We ran r2SCAN + Boltzmann transport on body-centered cubic Mo and found that its electron mean free path at 295 K, as ρλ over the phonon-limited resistivity is 11.8 nm and its current-weighted electron mean free path at 295 K is 13.5 nm.

When NiSi [Pmmn] (with b the longer of the a and b axes) is calculated with RPBE + Boltzmann transport (remark: the same calculation in r2SCAN missed its lab check), the electron mean free path at 295 K, as ρλ over the phonon-limited resistivity (along a) is 10.8 nm, the electron mean free path at 295 K, as ρλ over the phonon-limited resistivity (along b) is 12.5 nm, the electron mean free path at 295 K, as ρλ over the phonon-limited resistivity (along c) is 13.9 nm, the current-weighted electron mean free path at 295 K (along a) is 12.2 nm, the current-weighted electron mean free path at 295 K (along b) is 14.0 nm and the current-weighted electron mean free path at 295 K (along c) is 14.9 nm.

When LaNi$_2$Si [R-3m] is calculated with RPBE + Boltzmann transport (remark: the same calculation in r2SCAN missed its lab check), the electron mean free path at 295 K, as ρλ over the phonon-limited resistivity (along a) is 6.46 nm, the electron mean free path at 295 K, as ρλ over the phonon-limited resistivity (along c) is 4.88 nm, the current-weighted electron mean free path at 295 K (along a) is 7.18 nm and the current-weighted electron mean free path at 295 K (along c) is 5.60 nm.

When Al4Ca [I4/mmm] is calculated with PBEsol + Boltzmann transport (remark: the same calculation in r2SCAN missed its lab check), the electron mean free path at 295 K, as ρλ over the phonon-limited resistivity (along a) is 7.86 nm, the electron mean free path at 295 K, as ρλ over the phonon-limited resistivity (along c) is 7.37 nm, the current-weighted electron mean free path at 295 K (along a) is 8.72 nm and the current-weighted electron mean free path at 295 K (along c) is 7.89 nm.

We ran r2SCAN+SOC + Boltzmann transport on In$_2$LiPd [Fm-3m] (remark: the same calculation in r2SCAN missed its lab check) and found that its electron mean free path at 295 K, as ρλ over the phonon-limited resistivity is 12.6 nm and its current-weighted electron mean free path at 295 K is 13.6 nm.

When AgPt$_5$Si [P4/mmm] is calculated with PBEsol + Boltzmann transport (remark: the same calculation in r2SCAN missed its lab check), the electron mean free path at 295 K, as ρλ over the phonon-limited resistivity (along a) is 6.92 nm, the electron mean free path at 295 K, as ρλ over the phonon-limited resistivity (along c) is 5.50 nm, the current-weighted electron mean free path at 295 K (along a) is 8.94 nm and the current-weighted electron mean free path at 295 K (along c) is 6.41 nm.

We ran RPBE + Boltzmann transport on D019 Ir$_3$Mo (remark: the same calculation in r2SCAN missed its lab check) and found that its electron mean free path at 295 K, as ρλ over the phonon-limited resistivity (along a) is 6.14 nm, its electron mean free path at 295 K, as ρλ over the phonon-limited resistivity (along c) is 5.60 nm, its current-weighted electron mean free path at 295 K (along a) is 7.15 nm and its current-weighted electron mean free path at 295 K (along c) is 6.94 nm.

When GaLi$_2$Pt [F-43m] is calculated with r2SCAN + Boltzmann transport (remark: this method missed its lab check), the electron mean free path at 295 K, as ρλ over the phonon-limited resistivity is 10.1 nm and the current-weighted electron mean free path at 295 K is 10.9 nm.

When B2 MgAu [Pm-3m] is calculated with r2SCAN + Boltzmann transport (remark: this method missed its lab check), the electron mean free path at 295 K, as ρλ over the phonon-limited resistivity is 15.3 nm and the current-weighted electron mean free path at 295 K is 16.4 nm.

We ran RPBE + Boltzmann transport on Li [Fm-3m] and found that its electron mean free path at 295 K, as ρλ over the phonon-limited resistivity is 10.6 nm and its current-weighted electron mean free path at 295 K is 11.4 nm.

When PSn [I4mm] is calculated with PBEsol + Boltzmann transport (remark: the same calculation in r2SCAN missed its lab check), the electron mean free path at 295 K, as ρλ over the phonon-limited resistivity (along a) is 16.2 nm, the electron mean free path at 295 K, as ρλ over the phonon-limited resistivity (along c) is 15.2 nm, the current-weighted electron mean free path at 295 K (along a) is 16.7 nm and the current-weighted electron mean free path at 295 K (along c) is 15.7 nm.

We ran r2SCAN+SOC + Boltzmann transport on Cu3Au-type Ir$_3$Zr (remark: the same calculation in r2SCAN missed its lab check) and found that its electron mean free path at 295 K, as ρλ over the phonon-limited resistivity is 7.65 nm and its current-weighted electron mean free path at 295 K is 9.67 nm.

When δ-Ni$_3$Sb (with b the longer of the a and b axes) is calculated with PBEsol + Boltzmann transport (remark: the same calculation in r2SCAN missed its lab check), the electron mean free path at 295 K, as ρλ over the phonon-limited resistivity (along a) is 8.09 nm, the electron mean free path at 295 K, as ρλ over the phonon-limited resistivity (along b) is 7.79 nm, the electron mean free path at 295 K, as ρλ over the phonon-limited resistivity (along c) is 7.85 nm, the current-weighted electron mean free path at 295 K (along a) is 8.52 nm, the current-weighted electron mean free path at 295 K (along b) is 8.39 nm and the current-weighted electron mean free path at 295 K (along c) is 8.31 nm.

When ScCu2 [I4/mmm] is calculated with r2SCAN + Boltzmann transport (remark: this method missed its lab check), the electron mean free path at 295 K, as ρλ over the phonon-limited resistivity (along a) is 11.1 nm, the electron mean free path at 295 K, as ρλ over the phonon-limited resistivity (along c) is 11.0 nm, the current-weighted electron mean free path at 295 K (along a) is 11.9 nm and the current-weighted electron mean free path at 295 K (along c) is 11.8 nm.

When L12 MgAg3 [Pm-3m] is calculated with r2SCAN+SOC + Boltzmann transport (remark: the same calculation in r2SCAN missed its lab check), the electron mean free path at 295 K, as ρλ over the phonon-limited resistivity is 28.1 nm and the current-weighted electron mean free path at 295 K is 29.0 nm.

We ran PBEsol + Boltzmann transport on MgCuSn [F-43m] (remark: the same calculation in r2SCAN missed its lab check) and found that its electron mean free path at 295 K, as ρλ over the phonon-limited resistivity is 19.5 nm and its current-weighted electron mean free path at 295 K is 20.4 nm.

When CaP$_2$Pd$_2$ [I4/mmm] is calculated with r2SCAN + Boltzmann transport (remark: this method missed its lab check), the electron mean free path at 295 K, as ρλ over the phonon-limited resistivity (along a) is 5.23 nm, the electron mean free path at 295 K, as ρλ over the phonon-limited resistivity (along c) is 8.29 nm, the current-weighted electron mean free path at 295 K (along a) is 6.49 nm and the current-weighted electron mean free path at 295 K (along c) is 8.86 nm.

We ran r2SCAN+SOC + Boltzmann transport on Pd5ZnP [P4/mmm] (remark: the same calculation in r2SCAN missed its lab check) and found that its electron mean free path at 295 K, as ρλ over the phonon-limited resistivity (along a) is 13.3 nm, its electron mean free path at 295 K, as ρλ over the phonon-limited resistivity (along c) is 11.3 nm, its current-weighted electron mean free path at 295 K (along a) is 14.4 nm and its current-weighted electron mean free path at 295 K (along c) is 12.0 nm.

We ran RPBE + Boltzmann transport on AlAu [P2$_1$/m] (remark: the same calculation in r2SCAN missed its lab check) and found that its electron mean free path at 295 K, as ρλ over the phonon-limited resistivity (xx, along a) is 10.1 nm, its electron mean free path at 295 K, as ρλ over the phonon-limited resistivity (yy, along b) is 10.3 nm, its electron mean free path at 295 K, as ρλ over the phonon-limited resistivity (zz) is 11.8 nm, its current-weighted electron mean free path at 295 K (xx, along a) is 10.7 nm, its current-weighted electron mean free path at 295 K (yy, along b) is 11.6 nm and its current-weighted electron mean free path at 295 K (zz) is 12.9 nm.

We ran r2SCAN+SOC + Boltzmann transport on W [Im-3m] and found that its electron mean free path at 295 K, as ρλ over the phonon-limited resistivity is 19.1 nm and its current-weighted electron mean free path at 295 K is 21.2 nm.

When CuInPt$_2$ [P4/mmm] is calculated with RPBE + Boltzmann transport (remark: the same calculation in r2SCAN missed its lab check), the electron mean free path at 295 K, as ρλ over the phonon-limited resistivity (along a) is 17.4 nm, the electron mean free path at 295 K, as ρλ over the phonon-limited resistivity (along c) is 18.9 nm, the current-weighted electron mean free path at 295 K (along a) is 18.5 nm and the current-weighted electron mean free path at 295 K (along c) is 20.1 nm.

When AgPPd$_5$ [P4/mmm] is calculated with RPBE + Boltzmann transport (remark: the same calculation in r2SCAN missed its lab check), the electron mean free path at 295 K, as ρλ over the phonon-limited resistivity (along a) is 12.7 nm, the electron mean free path at 295 K, as ρλ over the phonon-limited resistivity (along c) is 10.5 nm, the current-weighted electron mean free path at 295 K (along a) is 13.8 nm and the current-weighted electron mean free path at 295 K (along c) is 11.6 nm.

We ran r2SCAN+SOC + Boltzmann transport on L12 Ir$_3$Sc (remark: the same calculation in r2SCAN missed its lab check; the mean free path is too short for Boltzmann transport to be reliable) and found that its electron mean free path at 295 K, as ρλ over the phonon-limited resistivity is 2.49 nm and its current-weighted electron mean free path at 295 K is 3.10 nm.

We ran RPBE + Boltzmann transport on AlB2-type TaB2 [P6/mmm] (remark: the same calculation in r2SCAN missed its lab check) and found that its electron mean free path at 295 K, as ρλ over the phonon-limited resistivity (along a) is 5.02 nm, its electron mean free path at 295 K, as ρλ over the phonon-limited resistivity (along c) is 4.88 nm, its current-weighted electron mean free path at 295 K (along a) is 5.62 nm and its current-weighted electron mean free path at 295 K (along c) is 5.53 nm.